First-principles data

Al2BaTe4 (Cccm) by PBE → theoretical energy band gap 1.62 eV
OsO2 (P21) by PBEsol → magnetization M 0.00 μB per atom